Computed values

| Compound | Space group | Case | Theory | Remark | Result |
|---|---|---|---|---|---|
| H-terminated Si(001)-(2×1) under −3.0% in-plane strain | - | neutral As atom on Si's site, surface cell area 2.22 nm² | RPBE//r²SCAN+rVV10 | r2SCAN+rVV10 missed its lab check | energy change on moving the atom from the ninth layer to the top layer 0.43 eV; E(layer 2) − E(layer 9) 0.05 eV; ΔE_seg (L9 → L3, trough site between dimer rows), <0 favourable 0.17 eV; energy change on moving the atom from the ninth to the third layer, beneath a dimer row 0.00 eV; fourth-layer segregation energy between the dimer rows, referenced to the ninth layer, negative if favourable 0.08 eV; segregation energy from layer 9 to layer 4 (beneath a dimer row), negative if favorable 0.01 eV |
| reaction CHNC* → CH* + CN* on Ni-terminated δ-Ni2Si(100) (axes b < a < c) | - | - | harmonic transition-state theory on r²SCAN+rVV10//rev-vdW-DF2 | the same calculation in rev-vdW-DF2 missed its lab check on barriers | log10 kf(200 °C) in s⁻¹ 8.0; log10 kf(300 °C) in s⁻¹ 8.9; log10 kf(400 °C) in s⁻¹ 9.6; log10 kb (s⁻¹ per site, unit coverages) at 300 °C 1.8 |
| isolated Co adatom on Cu(100) under 3% biaxial tensile strain | - | - | DFT (PBEsol) | not checked against measurements | adatom migration barrier for hopping in the most favorable direction 0.829 eV; adatom–substrate atom exchange barrier 0.481 eV |
| the gas-phase dissociative ionization e⁻ + MoCp(CO)(NO) → MoCp(NO) + CO⁺ + 2 e⁻ | - | - | B2GP-PLYP-D3(BJ)//ωB97X-D3(BJ) | not checked against measurements; the double hybrid and the other functionals disagree; a ground state's spin is unsure | thermochemical onset at 0 K 17.19 eV |
| interstitial H in amorphous In-Ga-Zn oxide (In:Ga:Zn = 1:1:2) | - | mean over sites | r2SCAN meta-GGA | a learned potential made the glass; not checked against measurements; leaves out levels buried in the valence band, so may be too shallow; some of its traps are shallow in r2SCAN, and may ionise in a larger cell | filled Kohn-Sham defect level relative to the conduction band minimum (charge -1, as a hydroxyl beside two trapped electrons) -0.23 eV |
| RP-phase Ca3Sn2O7 | - | stress-free, space group Cmc21 | r²SCAN+rVV10 | not checked against measurements | effective co-ordination number of tin 6; largest tin shift from the ideal position 0.10 angstrom; largest oxygen shift from the ideal position 0.66 angstrom |
| reaction Rh(acac)(cod)(g) + 25/2 H2(g) → Rh(s) + 2 CO(g) + 11 CH4(g) | - | acac: acetylacetonate, cod: 1,5-cyclooctadiene | ωB97M-V with measured sublimation enthalpies | this method missed its lab check | change in enthalpy on reaction, ΔH, at 298 K -8.69 eV |
| 4H-carborundum | P6_3mc | O_i, total magnetic moment 1 μB for q = +1 and 0 μB for q = 0, metastable configuration at q = 0 | r2SCAN meta-GGA | the carrier changes its orbital on the way; from an extrapolated curve; such barriers missed their lab check, and real ones can be far lower | classical hole-capture energy barrier from the crossing of the configuration-coordinate curves, initial charge 0 0.31 eV |
| zinc-blende aluminum monophosphide | - | H_P, charge state +2, off-center H, free-carrier scattering neglected, defect concentration 1×10²⁰ cm⁻³ | r²SCAN + T-matrix and Boltzmann transport | this method missed its lab check on dopants that give free carriers | mean rate of pure mass-difference scattering of phonons by defects at 1 THz 0.039 ns⁻¹; mean rate of pure mass-difference scattering of phonons by defects at 1.5 THz 0.20 ns⁻¹; mean rate of pure mass-difference scattering of phonons by defects at 2 THz 0.64 ns⁻¹; mean rate of pure mass-difference scattering of phonons by defects at 3 THz 3.6 ns⁻¹; mean rate of pure mass-difference scattering of phonons by defects at 4 THz 15 ns⁻¹; mean rate of pure mass-difference scattering of phonons by defects at 6 THz 56 ns⁻¹ |
| monoclinic hafnium(IV) oxide | - | N_O–v_O pair, ground-state configuration in each charge state | HSE06 hybrid DFT | the supercell may bias an open shell's anisotropy; its two charges lie on unlike sites or axes; not checked against measurements | ε(0/-1) − E_VBM at ΔV/V = -1.5% (hydrostatic) 4.445 eV; ε(0/-1) − E_VBM at ΔV/V = +1.5% (hydrostatic) 4.408 eV; ε(0/-1) − E_VBM at -2% biaxial (001) strain 4.548 eV; ε(0/-1) − E_VBM at +2% biaxial (001) strain 4.347 eV; thermodynamic transition level ε(0/-1) relative to the valence band maximum, uniaxial stress along [100] giving -1% strain 4.471 eV; thermodynamic transition level ε(0/-1) relative to the valence band maximum, uniaxial stress along [100] giving +1% strain 4.379 eV |
| gaseous SiH2(C2H4) | - | name: (ethylene)dihydridosilicon | CCSD(T)//ωB97X-D3(BJ) | not checked against measurements | first vertical ionization energy 9.33 eV; adiabatic IP 8.47 eV |
| pristine NiSi(010) in the Pnma setting with b as the smallest lattice parameter | - | surface Ni atom (bonded to 4 Si, and to I of the adsorbate; 0.1 Å above the adsorbate-free surface's top heavy atom) beside reacted SiH2I2 (split into SiH2 (on Ni and Si), I (on Ni) and I (on Si)), coverage 0.89 × 10¹⁴ cm⁻² | RPBE ΔSCF on r²SCAN+rVV10 geometries | its lab check passed, but had no case like this; the thin slab distorts; the surface is metastable, as it has a lower form; other products may be lower | Ni 2p3/2 binding energy shift relative to the substrate peak -0.80 eV |